Q: What does ωB97X-D3(BJ) give for Al(N(CH3)2)3(g) + PH3(g) → Al(N(CH3)2)2(PH2)(g) + HN(CH3)2(g)?
A: The d(Al–P) of the new bond in the first product is 2.32 Å, the Al-P Mayer BO (bond formed, product 1) is 1.08, the partial atomic charge (Hirshfeld) on Al in product 1 is 0.50 e, the H-N distance (new bond, second product) is 1.01 Å and the Mayer bond order (MBO) of the newly formed H–N bond in the second product is 0.98.